Ti5Pt3 in P-4m2 | BLYP | near-Fermi-level density of states (DOS, window half-width ≈ 0.2 eV) 0.768 states/eV per atom
BeCd<sub>4</sub>S<sub>5</sub> in I-4 | N12 (remark: doubtful: it includes the strain energy of another functional's geometry) | ΔE<sub>f</sub> -0.6 eV/atom
Ag<sub>4</sub>Al<sub>3</sub> in Immm, -2% biaxial strain in the (001) plane | EAM (force field) (remark: doubtful: it relaxed to a cell whose proportions differ from the given one's by over 8%) | lowest zone-centre optic mode frequency (negative when imaginary) 45.21 cm^-1
Zn<sub>3</sub>Hg<sub>2</sub>Te<sub>5</sub> in R3m | HSE06 hybrid DFT | calculated min. direct gap 0.950 eV | harmonic average of the effective mass of holes over crystal directions 0.172 m0
In<sub>2</sub>GaAsPSb in P1 | CAM-B3LYP | calculated bandgap 2.8 eV
CoPt<sub>3</sub> in C2/m | HSE12s | near-Fermi-level density of states (DOS, window half-width ≈ 0.2 eV) 0.445 states/eV per atom | degree of spin polarisation around E<sub>F</sub> -40.55 % | highest spin moment of any atom 2.624 Bohr magnetons [expt.: CoPt3 (L1_2 ordered, Pm-3m): ordered moment 1.64 μB (for Co, bulk, chemically ordered, polarized neutron scattering)]
RbCO<sub>3</sub> in R-3c, -3.6% biaxial strain in the (11-20) plane | r²SCAN+SOC | calculated bandgap 0.0 eV
Cd2ZnSeTe2 in Imm2 | PET-OMAD-S (machine-learned potential) | bulk modulus 46 GPa
ScIn<sub>2</sub>Al in I-4m2 | r2SCAN meta-GGA | volume 21 Å^3/atom
FrK3F4 in Cmmm | GGA-PBEsol | lowest zone-centre optic mode frequency (negative when imaginary) 53.65 cm^-1 | orientationally averaged electronic relative permittivity ε<sub>r</sub>,∞ 2.220 | long-wavelength refractive index n<sub>∞</sub> averaged over polarisation directions 1.490
Zr<sub>4</sub>V<sub>3</sub>CrGe<sub>4</sub> in C2/m | r²SCAN+rVV10 | volume 17 Å^3/atom
TaSi<sub>3</sub>C<sub>4</sub> in P3m1 | HSE06 hybrid DFT | near-Fermi-level density of states (DOS, window half-width ≈ 0.2 eV) 0.251 states/eV per atom
CaV<sub>2</sub>O<sub>6</sub> (calcium metavanadate) in C2/m, -0.5% uniaxial strain along [001] | MACE-MPA-0 (machine-learned potential) (remark: doubtful: it relaxed to a cell whose proportions differ from the given one's by over 8%) | volume 16 Å^3/atom
In<sub>2</sub>Bi<sub>2</sub>Te<sub>5</sub> in P-3m1 | vdW-DF-C09 | ΔE<sub>f</sub> -0.3 eV/atom
CsTiO<sub>6</sub>I in P312, -3% biaxial strain in the (0001) plane, other dimensions held | PBEsol0 | calculated bandgap 4.7 eV
Al<sub>2</sub>GaB<sub>2</sub>P<sub>5</sub> in Cm, +3% uniaxial strain along [010] | vdW-DF3-opt1 | volume 17 Å^3/atom
BaBiO<sub>3</sub> (barium bismuthate) in R3 | DFT-LDA | calculated min. direct gap 1.771 eV
Si<sub>4</sub>C<sub>3</sub>Ge in P-43m, +1% biaxial strain in the (001) plane | BEEF-vdW | volume 13 Å^3/atom
NbRhCoZn in I-4m2, at 20 GPa | GGA-PBEsol | volume 12 Å^3/atom
TaWVC<sub>3</sub> in R3 | vdW-DF2 | near-Fermi-level density of states (DOS, window half-width ≈ 0.2 eV) 0.869 states/eV per atom
Pt2CuAl3 in P-3m1 | HSE06 hybrid DFT | lowest zone-centre optic mode frequency (negative when imaginary) 58.82 cm^-1
Y<sub>2</sub>PdAg in Amm2 | SOGGA | near-Fermi-level density of states (DOS, window half-width ≈ 0.2 eV) 0.630 states/eV per atom | ⟨v<sub>F</sub>⟩ 4.201 10⁵ m/s
Mo<sub>2</sub>NbSi<sub>2</sub> in P4/mbm | r2SCAN meta-GGA | calculated bandgap 0.0 eV
AgAl<sub>3</sub> in P2/c | GGA-PBEsol | calculated bandgap 0.0 eV
Li<sub>2</sub>LaBiS<sub>4</sub> in P2/m | r2SCAN meta-GGA | ΔE<sub>f</sub> -1.5 eV/atom
Sr8RuPt3 in Pm-3m | GGA-PBEsol | Poisson's ratio (Hill) 0.326 | longitudinal sound velocity v<sub>l</sub> (polycrystalline) 3.029 km s⁻¹ | aggregate shear-wave velocity V<sub>S</sub> 1.540 km s⁻¹ | Debye temperature from elastic wave velocities 162.4 K
Nb<sub>3</sub>Te<sub>4</sub> in P6<sub>3</sub>/m | r2SCAN meta-GGA | lowest zone-centre optic mode frequency (negative when imaginary) 52.18 cm^-1
LiInTe<sub>2</sub> (lithium indium telluride) in P-3m1, +1.5% uniaxial strain along [11-20] | HSE06 hybrid DFT | mean strain normal to the load axis -0.462 %
Ga<sub>2</sub>AlBN<sub>4</sub> in P-42m | GGA-PBEsol | second-order elastic constant C<sub>13</sub> 167.2 GPa | second-order elastic constant C<sub>33</sub> 332.7 GPa | second-order elastic constant C<sub>44</sub> 186.8 GPa | Poisson's ratio (Hill) 0.243 | Vickers hardness predicted by an empirical model 21.17 GPa | longitudinal sound velocity v<sub>l</sub> (polycrystalline) 9.038 km s⁻¹
V<sub>3</sub>MoSi<sub>2</sub> in Cmmm | RPA@r²SCAN | ΔE<sub>f</sub> -0.3 eV/atom
Cd5SeTe4 in Imm2 | r2SCAN meta-GGA | volume 34 Å^3/atom
Pd<sub>2</sub>AgGa in P4/mmm | r2SCAN meta-GGA | ρ<sub>ph</sub>(300 K) in the ab plane 5.941 μΩ cm | phonon-limited resistivity along the c axis at room temperature 3.987 μΩ cm | electron-phonon interaction constant lambda 0.196 | electron mean free path λ (300 K) 24.37 nm